HSE06 on r2SCAN geometries gives an In atom (neighbours O at 2.10, 2.12, 2.13, 2.20 and 2.23 Å; nearest metal Zn at 2.87 Å; 2.47 Å from the defect) at interstitial H (charge +1; as a hydroxyl; nearest metals In at 2.5 Å, Zn at 2.6 Å, In at 2.8 Å, In at 2.8 Å and Zn at 2.8 Å) in amorphous phase of In-Ga-Zn-O with 3:1:1 cation stoichiometry (remark: such values missed their lab check, which had only other elements; a learned potential made the glass; includes a lasting rearrangement of the glass) a ¹¹⁵In quadrupolar coupling constant C_Q of 330 MHz and a quadrupolar asymmetry of 0.35.
HSE06 on r2SCAN geometries predicts that an In atom (bonded to 4 O and 1 H; to 5 O without the defect; 2.00 Å from the defect) at an O vacancy holding one H (charge +1; as H on metal; the missing O was bonded to 2 In and 1 Zn; nearest metals In at 2.0 Å, In at 2.2 Å, Zn at 2.6 Å, Ga at 3.4 Å and Ga at 3.6 Å) in amorphous InGaZnO4 (remark: such values missed their lab check, which had only other elements; a learned potential made the glass; includes a lasting rearrangement of the glass) has a ¹¹⁵In quadrupolar coupling constant C_Q of -166 MHz.
LAK on r2SCAN geometries predicts that an In atom (bonded to 5 O at 2.07 to 2.17 Å) in amorphous phase of In-Ga-Zn-O with 4:1:1 cation stoichiometry (defect-free, quenched sample 1) (remark: such values missed their lab check, which had only other elements; a learned potential made the glass) has a ¹¹⁵In quadrupolar coupling constant C_Q of 83 MHz.
HSE06 on r2SCAN geometries gives an In atom (with a share of the trapped electrons; neighbours O at 2.11, 2.12 and 2.21 Å; nearest metal Zn at 2.66 Å; 4.05 Å from the defect) at interstitial H (charge -1; as a hydroxyl; nearest metals Zn at 2.5 Å, Zn at 2.6 Å, In at 2.6 Å, In at 2.8 Å and Ga at 2.8 Å) in amorphous In-Ga-Zn oxide (In:Ga:Zn = 2:1:1) (remark: such values missed their lab check, which had only other elements; a learned potential made the glass; metals trap two of the electrons, and in HSE06 such forms are almost never as stable as charge +1; includes a lasting rearrangement of the glass; the sign means little, as η is near 1) a ¹¹⁵In quadrupolar coupling constant C_Q of 333 MHz and a quadrupolar asymmetry of 0.93.
r²SCAN predicts that an In atom (bonded to 6 O; 2.55 Å from the defect) at interstitial H (charge -1; as a hydroxyl; nearest metals In at 2.3 Å, In at 2.6 Å, In at 2.7 Å, In at 2.8 Å and In at 3.0 Å) in In2O3 in the amorphous phase (remark: such values missed their lab check, which had only other elements; a learned potential made the glass; it may ionize in a larger cell; metals trap two of the electrons, and in HSE06 such forms are almost never as stable as charge +1; includes a lasting rearrangement of the glass) has a ¹¹⁵In quadrupolar coupling constant C_Q of 71 MHz and a quadrupolar asymmetry of 0.66.
r²SCAN gives an In atom (with a share of the trapped electrons; neighbours O at 2.18, 2.19 and 2.21 Å; nearest metal Zn at 2.62 Å; 5.62 Å from the defect) at interstitial H (charge -1; as a hydroxyl; nearest metals Zn at 2.3 Å, Zn at 2.3 Å, Zn at 2.5 Å, In at 2.6 Å and Ga at 2.7 Å) in amorphous In-Ga-Zn oxide (In:Ga:Zn = 5:1:6) (remark: such values missed their lab check, which had only other elements; a learned potential made the glass; it may ionize in a larger cell; metals trap two of the electrons, and in HSE06 such forms are almost never as stable as charge +1; includes a lasting rearrangement of the glass) a ¹¹⁵In quadrupolar coupling constant C_Q of 313 MHz and a quadrupolar asymmetry of 0.56.
LAK on r2SCAN geometries gives an In atom (with a share of the trapped electrons; neighbours O at 2.08, 2.11, 2.24 and 2.27 Å; nearest metal In at 2.81 Å; 5.21 Å from the defect) at interstitial H (charge -1; as a hydroxyl; nearest metals In at 2.6 Å, In at 2.6 Å, Ga at 2.7 Å, Zn at 2.8 Å and In at 3.1 Å) in amorphous In-Ga-Zn oxide (In:Ga:Zn = 3:1:2) (remark: such values missed their lab check, which had only other elements; a learned potential made the glass; it may ionize in a larger cell; metals trap two of the electrons, and in HSE06 such forms are almost never as stable as charge +1) a ¹¹⁵In quadrupolar coupling constant C_Q of 300 MHz and a quadrupolar asymmetry of 0.68.
LAK on r2SCAN geometries gives an In atom (with a share of the trapped electrons; neighbours O at 2.17, 2.18, 2.24, 2.34 and 2.48 Å; nearest metal In at 2.77 Å; 2.74 Å from the defect) at interstitial H (charge -1; as a hydroxyl; nearest metals Ga at 2.4 Å, Ga at 2.7 Å, In at 2.7 Å, Ga at 2.9 Å and Ga at 3.6 Å) in In-Ga-O in the amorphous phase (In:Ga at. ratio 1:5) (remark: such values missed their lab check, which had only other elements; a learned potential made the glass; metals trap two of the electrons, and in HSE06 such forms are almost never as stable as charge +1; includes a lasting rearrangement of the glass) a ¹¹⁵In quadrupolar coupling constant C_Q of -311 MHz and a quadrupolar asymmetry of 0.44.
HSE06 on r2SCAN geometries gives an In atom (bonded to 5 O at 1.99 to 2.23 Å) in In-Zn-O in the amorphous phase (In:Zn at. ratio 1:1) (defect-free, quenched sample 3) (remark: such values missed their lab check, which had only other elements; a learned potential made the glass) a ¹¹⁵In quadrupolar coupling constant C_Q of -152 MHz.
r2SCAN with semicore states predicts that an In atom (bonded to 6 O at 2.09 to 2.26 Å) in amorphous phase of In-Ga-Zn-O with 10:1:1 cation stoichiometry (defect-free, quenched sample 3) (remark: such values missed their lab check, which had only other elements; a learned potential made the glass) has a ¹¹⁵In quadrupolar coupling constant C_Q of 164 MHz.
r²SCAN gives an In atom (bonded to 5 O; 2.97 Å from the defect) at an O vacancy (charge 0; the missing O was bonded to 1 In and 2 Ga; nearest metals Ga at 1.5 Å, In at 1.7 Å, Ga at 2.9 Å, In at 3.0 Å and Zn at 3.2 Å) in amorphous phase of In-Ga-Zn-O with 4:2:3 cation stoichiometry (remark: such values missed their lab check, which had only other elements; a learned potential made the glass) a ¹¹⁵In quadrupolar coupling constant C_Q of -107 MHz and a quadrupolar asymmetry of 0.43.